Simulation summary

We ran r²SCAN+rVV10 on CaCuAs [P63/mmc] and found that its average volume per atom is 20 Å3/atom.
When barium lanthanum platinum oxide (BaLa2PtO5) [P4/mbm, #127] is calculated with hybrid DFT (HSE06), the computed energy band gap is 3.7 eV.
When A15 trimolybdenum silicide is calculated with the RPA on a reaction (on r²SCAN's orbitals), the energy released on reaction with solid S (RPA) is 1.36 eV per S atom.
When hafnium titanium nitride (HfTi5N4) [C2/m, #12] is calculated with DFT (r2SCAN), the shear modulus G is 126 GPa and the Young modulus is 315 GPa.
When YRu2Si2 [I4/mmm] (no spin) is calculated with DFT (r2SCAN), the average volume per atom is 17 Å3/atom.
We ran DFT (r2SCAN) on cubic strontium titanium oxide [Pm-3m, #221] and found that its computed energy band gap is 2.3 eV. In the lab, SrTiO3 (Pm-3m) shows a band gap of 3.2 eV (298 K).
When erythrite (Co3(AsO4)2·8H2O) is calculated with derived from the RPA on the spins' coupling (on r²SCAN+U's orbitals) (remark: too small to rank the orders), the energy gain of the best antiparallel spin arrangement over parallel alignment in the random phase approximation is 1 meV per magnetic atom.
When Ti3GeN2 [P6_3/mmc, #194] is calculated with DFT (PBEsol), the bulk modulus is 212 GPa.
We ran derived from AFQMC on cohesion (with the RPA's size correction) on Sr3SnS4 [Pmmm] and found that its cohesive energy gain due to electron correlation is 1.51 eV atom⁻¹.
When Ba6Y2In4O15 [P2/c] is calculated with DFT (r2SCAN), the enthalpy of formation is -2.7 eV atom⁻¹.
When manganese aluminum oxide spinel is calculated with r²SCAN+U, the magnetization M is 0.0 μB/atom.
When iron germanide (Fe3Ge2) [R-3m, #166] is calculated with r²SCAN+DMFT at 600 K with a fixed double counting, paramagnetic, the computed paramagnetic-phase band gap from dynamical mean-field theory is 0.0 eV, the largest DMFT instantaneous on-site magnetic moment (z component) is 2.10 μB and the DMFT long-time local moment along one axis in the paramagnetic state, maximum over sites is 1.30 μB.
When Al2SiSe [I-42d, #122] is calculated with r²SCAN+rVV10, the crystallographic density Dx is 2.87 g/cm3, the signed distance to the hull of all other phases (positive above) is 74 meV/atom and the E_coh is 4.11 eV atom⁻¹.
When rubidium lithium magnesium sulfide (RbLiMgS2) [I-4m2, #119] is calculated with AMSET (on r²SCAN's bands), the electron mobility (μe) of the cell's absorber is 27.0 cm²/(V s) and the hole mobility in the cell is 2.3 cm²/(V s).
When strontium protactinium chloride (SrPaCl6) [R-3, #148] is calculated with r²SCAN+rVV10, the enthalpy of formation is -2.5 eV atom⁻¹.
We ran r²SCAN+rVV10 on mercury bismuth antimonide (HgBiSb) [C2/m, #12] and found that its enthalpy of formation is 0.1 eV atom⁻¹.
When double perovskite Ca2ScNbO6 is calculated with G0W0@r²SCAN (with r²SCAN's spin-orbit coupling added), the computed G0W0+SOC direct band gap is 5.42 eV and the computed difference between the direct and fundamental band gaps (G0W0+SOC) is 0.00 eV.
We ran DFT (r2SCAN) on C36 Laves phase TiCo2 (remark: the magnetic order is undecided) and found that its maximum local magnetic moment is 1.64 μB, its spontaneous magnetization is 0.62 T and its absolute DOS spin polarization at EF is 38 %.
We ran r²SCAN with spin-orbit coupling in second variation on Ca5Y3Mn3Ti5O24 [P1, #1] (remark: hardly tested for such a crystal) and found that its magnetocrystalline anisotropy constant K (r2SCAN) is 0.22 MJ/m³, its magnetocrystalline anisotropy energy per magnetic atom (r2SCAN) is 0.208 meV and its orbital magnetic moment of the most magnetic atom (r2SCAN) is -0.020 μB.
When the (11-20) surface of W2Mn3Si [P63/mmc] is calculated with DFT (r2SCAN), the E_surf is 2.4 J m-2.
When Mn3GeC [Pm-3m, #221] is calculated with DFT (r2SCAN), the bulk modulus is 100 GPa.
We ran r²SCAN+rVV10, by a search for non-collinear orders on zinc manganese sulfide (Zn3MnS4) [P3m1, #156] and found that its net moment μ_net with unconstrained spin directions is 0.00 μB per formula unit.
We ran DFT (r2SCAN) on MgRh8Sn2 [Immm] and found that its bulk modulus is 186 GPa.
We ran DFT (r2SCAN) on Ca2InSbN4 [Pmn21] and found that its average volume per atom is 17 Å3/atom.